Computed values

With r2SCAN+rVV10, we obtain for GdTeI (space group Pmmn, No. 59) a ρ$_{calc}$ of 5.86 g/cm^3, a decomposition energy (negative if stable) of 6 meV/atom and a cohesive energy (E$_{coh}$) of 4.37 eV/atom.
With r2SCAN+rVV10, we obtain for Rh4Hg2B3 (space group Pmm2) a volume per atom of 13.0 A^3/atom.